{"formula": "Na3Ca2PuO6", "sg": "C2/m", "xc": "DFT (r2SCAN)", "magnitude of the spin contribution to the plutonium magnetic moment in the presence of SOC [μ_B]": 2.56}
{"formula": "tetragonal TaFePt2", "sg": "P4/mmm", "xc": "DFT (r2SCAN)", "magnitude of the spin contribution to the tantalum magnetic moment in the presence of SOC [μ_B]": 0.26, "magnitude of the spin contribution to the iron magnetic moment in the presence of SOC [μ_B]": 2.68}
{"formula": "monoclinic Ra2CeTaO6", "sg": "C2/m", "xc": "r²SCAN+U", "magnitude of the spin contribution to the cerium magnetic moment in the presence of SOC [μ_B]": 0.92, "net spin moment μ_S from a spin-orbit calculation [μB per formula unit]": 0.99}
{"formula": "hexagonal Hf2FeAl3", "sg": "P6_3/mmc", "xc": "DFT (r2SCAN)", "magnitude of the spin contribution to the iron magnetic moment in the presence of SOC [μ_B]": 2.42}
{"formula": "monoclinic Li4YOsO6", "sg": "C2", "xc": "DFT (r2SCAN)", "magnitude of the spin contribution to the osmium magnetic moment in the presence of SOC [μ_B]": 1.34}
{"formula": "monoclinic Rb2Pu3ZrO12", "sg": "Cm", "xc": "DFT (r2SCAN)", "magnitude of the spin contribution to the plutonium magnetic moment in the presence of SOC [μ_B]": 1.84, "net spin moment μ_S from a spin-orbit calculation [μB per formula unit]": 5.64}
{"formula": "CuIrF6", "sg": "P-1", "xc": "DFT (r2SCAN)", "magnitude of the spin contribution to the copper magnetic moment in the presence of SOC [μ_B]": 0.74, "net spin moment μ_S from a spin-orbit calculation [μB per formula unit]": 1.76}
{"formula": "cubic TaRuRhAl", "sg": "F-43m", "xc": "DFT (r2SCAN)", "magnitude of the spin contribution to the ruthenium magnetic moment in the presence of SOC [μ_B]": 0.28, "magnitude of the spin contribution to the rhodium magnetic moment in the presence of SOC [μ_B]": 0.33, "net spin moment μ_S from a spin-orbit calculation [μB per formula unit]": 0.67}